DFT results

Compound; Space group; System; Theory; Remark; Result; experiment
Mn₂RuC₆As₆; #162; -; HISS; -; volume 22.6 Å^3/atom; -
CsK₄CuO₂S; #123; -; PBEsol+U; doubtful; hole effective mass (harmonic mean over directions) 2.731 m_0; -
chalcopyrite ZnSiP2; I-42d; -1% biaxial strain in the (100) plane; HSE06 hybrid DFT; -; theoretical VBM–CBM gap 1.91 eV; "unstrained ZnSiP2 (I-42d): band gap = 2.13 eV (77 K, pseudodirect, possibly indirect or defect-related; E perpendicular to c, absorption)"
LiSe; #2; -; DFT-LDA; -; volume 20.1 Å^3/atom; -
NaO4Cl; I-42m; -; r2SCAN meta-GGA; -; formation energy per atom -0.66 eV per atom; NaO4Cl (orthorhombic, Cmcm): formation enthalpy = -377.8 kJ/mol (298 K)
oxygen; #136; -; SevenNet-0+D3(BJ) (machine-learned potential); doubtful: it relaxed to a cell whose proportions differ from the given one's by over 8%; lowest zone-center optical phonon frequency (negative if imaginary) -59.26 1/cm; -
AsPTe3; P2/m; -; PET-MAD-S 1.6+D3(BJ) (machine-learned potential); -; volume 26.8 Å^3/atom; -
Nb₄MoAl; #123; -; HSE06 hybrid DFT; -; lowest zone-center optical phonon frequency (negative if imaginary) 96.11 1/cm; -